Calculated properties

[WC] Co2HfSi2 (I4/mmm, #139) (remark: doubtful: it includes the strain energy of another functional's geometry): formation energy from the elements = -0.8 eV/atom
[PET-MAD-S 1.6+D3(BJ) (machine-learned potential)] HfTiN2Cl2 (P2_1/m, #11), two-dimensional crystal, 1 monolayer: formation energy from the elements = -2.0 eV/atom
[LDA] LaYNb2O8 (C2, #5): formation energy from the elements = -3.6 eV/atom
[r²SCAN] Mo3ReTe8 (Pmm2, #25) (remark: doubtful: it includes the strain energy of another functional's geometry): formation energy from the elements = -0.2 eV/atom
[optB86b-vdW] ZrTiSi2 (P2_1/m, #11) (remark: doubtful: it includes the strain energy of another functional's geometry): formation energy from the elements = -0.8 eV/atom
[LDA] wurtzite BP (P63mc) (remark: doubtful: it includes the strain energy of another functional's geometry): formation energy from the elements = -0.4 eV/atom [observed: BP (cubic, F-43m): formation enthalpy -115.5 kJ/mol (298 K)]
[MACE-MPA-0 (machine-learned potential)] LaErO3 (P3m1, #156): formation energy from the elements = -3.6 eV/atom
[GGA-PBEsol] Si5Ge2CSn2 (Imm2, #44): formation energy from the elements = 0.3 eV/atom
[MACE-MPA-0 (machine-learned potential)] BaTe2O6 (Cmcm, #63): formation energy from the elements = -1.7 eV/atom
[SevenNet-l3i5+D3(BJ) (machine-learned potential)] alpha-quartz-type beryllium fluoride: formation energy from the elements = -3.3 eV/atom [observed: formation enthalpy -1026.8 kJ/mol (quartz type, 298 K)]
[PET-OMAD-S (machine-learned potential)] In2Ga2SbAsBi2 (R3m, #160): formation energy from the elements = 0.0 eV/atom
[GGA-PBE] WCrGe2Si2 (Amm2, #38): formation energy from the elements = -0.1 eV/atom
[GGA-PBE] HfZrNbTe6 (Cm, #8), two-dimensional crystal, 1 monolayer (remark: doubtful: it includes the strain energy of another functional's geometry): formation energy from the elements = -0.7 eV/atom
[SevenNet-0 (machine-learned potential)] 2H-GaCuO2 (P6_3/mmc, #194): formation energy from the elements = -1.4 eV/atom
[GGA-PBEsol] Li2AuP (P63/mmc) (remark: doubtful: it includes the strain energy of another functional's geometry): formation energy from the elements = -0.6 eV/atom
[LDA] Ni6In2BiSb (Pmm2, #25) (remark: doubtful: it includes the strain energy of another functional's geometry): formation energy from the elements = 0.0 eV/atom
[GGA-PBE] Bi2AlGaO6 (R3, #146) (remark: doubtful: it includes the strain energy of another functional's geometry): formation energy from the elements = -1.7 eV/atom
[LDA] Pt3Se4Te2 (P3m1, #156), two-dimensional crystal, 1 monolayer (remark: doubtful: it includes the strain energy of another functional's geometry): formation energy from the elements = -0.4 eV/atom
[PET-OMAD-S+D3(BJ) (machine-learned potential)] Hf2ZrS3Se3 (Cm, #8), two-dimensional crystal, 1 monolayer: formation energy from the elements = -1.3 eV/atom
[LDA] Ti3SnSi4S16 (I-4m2): formation energy from the elements = -0.8 eV/atom
[LAK] Hf3ZrO8 (P-42m, #111) (remark: doubtful: it includes the strain energy of another functional's geometry): formation energy from the elements = -3.9 eV/atom
[PET-MAD-S 1.6 (machine-learned potential)] Cd3Mg5S5Se3 (Cm, #8): formation energy from the elements = -1.3 eV/atom
[r²SCAN] YBi3Cl12 (Im-3m, #229): formation energy from the elements = -1.4 eV/atom
[PBE+D3(BJ)] Au2TlGa3 (Fmm2, #42) (remark: doubtful: it includes the strain energy of another functional's geometry): formation energy from the elements = 0.0 eV/atom